At the MACE-MPA-0 (machine-learned potential) level, ordered Na$_{0.5}$Li$_{0.5}$Si [Imm2, no. 44] (remark: doubtful: it relaxed to a cell whose proportions differ from the given one's by over 8%) shows a lowest q = 0 optical phonon frequency ν$_{opt}$ (minus sign if imaginary) of 81.10 cm⁻¹.
At the PBE level, Ti$_{2}$PbSrO$_{6}$ [Imm2, no. 44] (+1.5% uniaxial deformation along [001]) shows a maximum phonon frequency at Γ (simulation cell) of 788.4 cm⁻¹, an elastic strain energy of 0.911 meV atom⁻¹ and a stress along the uniaxial loading direction (positive for tension) of 1.541 GPa.
At the PBEsol level, WC-type CrC (-2% (0001) biaxial strain) shows a DOS near E$_{F}$ (about ±0.2 eV) of 0.286 states/eV per atom, an average Fermi velocity of 4.091 10⁵ m/s, an elastic strain energy of 15.54 meV atom⁻¹ and an average in-plane normal stress (+ tensile, − compressive) of -15.79 GPa.
At the PBE level, MnHgTe$_{2}$ [P$\bar{4}$m2, no. 115] (+0.75% (001) biaxial strain) shows a lattice parameter along the a axis of 4.604 Å, a cell parameter along the c axis of 6.349 Å, a theoretical density of 6.301 g/cm³, an average distance from each atom to its closest neighbor of 2.758 Å, a smallest first-neighbour distance of tellurium of 2.717 Å and a d$_{max}$ from Te to its first coordination shell of 2.881 Å.
According to r2SCAN, CsCl-type RhIn [Pm-3m] has a DOS near E$_{F}$ (about ±0.2 eV) of 0.525 states/eV per atom, an average Fermi velocity of 4.017 10⁵ m/s and a melting point of 1739 K.
At the optB88-vdW level, B2 FeRh [Pm-3m] shows a net magnetization of 2.08 Bohr magnetons per atom. In experiments on it, the saturation moment per atom is 1.85 μB (CsCl-type, polycrystal, 52.0 at.% Rh; high-temperature ferromagnetic phase, extrapolated to 0 K, magnetization).
At the rSCAN level, Cs3BiCl6 [Fm-3m] (remark: doubtful: it includes the strain energy of another functional's geometry) shows a ΔH$_{f}$ of -1.79 eV atom⁻¹.
At the LDA level, VTi$_{2}$WS$_{8}$ [Cmm2, no. 35] (+2.4% (001) biaxial strain) shows a V/N of 18.4 Å³/atom.
At the PBE0 level, Cu$_{3}$ScSe$_{3}$ [R$\bar{3}$, no. 148] (+1.5% (0001) biaxial strain) shows a theoretical min. direct gap of 2.657 eV.
According to GFN1-xTB (tight binding), Ti4HfCN4 [R3m] has a V/N of 9.5 Å³/atom.
According to PBEsol, Sn$_{4}$PbS$_{5}$ [I4/mmm, no. 139] has a V/N of 24.1 Å³/atom.
At the r2SCAN level, VTi$_{2}$HfO$_{8}$ [P2, no. 3] (remark: doubtful: the gap is so narrow that the bands may be inverted) shows a m$_{e}$* of 1.59 m_0.